DFT results

| Formula | Symmetry | Method | Result |
|---|---|---|---|
| Ca10F16Se3 | Pmm2 | DFT (r2SCAN) | density 3.47 g/cm³; energy above competing phases 46 meV/atom; cohesive energy 5.25 eV/atom |
| neodymium metaborate | C2/c | DFT (PBEsol) | density 4.50 g/cm³ |